When Mo on Si's site at the Si core of the basal 30° Shockley partial in SiC (P63mc) (4H polytype, Burgers vector 1/3⟨1-100⟩, line along ⟨11-20⟩, glide plane (0001), core structure: glide set, with its core atoms paired along the line, one defect per 12.3 Å of line) is calculated with HSE06 on r²SCAN geometries (remark: not checked against measurements), the thermodynamically stable defect charge state at the core, midgap Fermi level is 0.00 e, the most stable charge state in the bulk with the Fermi level at mid-gap is 0.00 e, the charge transition level ε(+1/0) at the dislocation core, relative to the bulk VBM is 1.28 eV, the charge transition level ε(0/-1) at the dislocation core, relative to the bulk VBM is 2.70 eV, the +2/+1 charge-state transition energy in the bulk crystal, away from the dislocation, referenced to the bulk valence band edge is 0.54 eV and the +1/0 charge-state transition energy in the bulk crystal, away from the dislocation, referenced to the bulk valence band edge is 1.19 eV. When an extra Co atom in amorphous Ta2O5 (Fermi level at mid-gap) is calculated with DD-PBE0 on r²SCAN geometries (remark: not checked against measurements; a learned potential made the glass), the minimum-energy charge state q is 2 e.